At the r2SCAN+rVV10 level, tetragonal (P42/nmc) HfO2 with Te on 6.25% of the cation sites (stress-free, one quasi-random Hf30Te2O64 cell) (remark: the tetragonal cell is distorted, and is tetragonal only on average) shows an average Bader charge per Te atom of 2.48 e, an average Bader charge per Hf atom of 2.73 e and an average Bader charge per O atom of -1.36 e.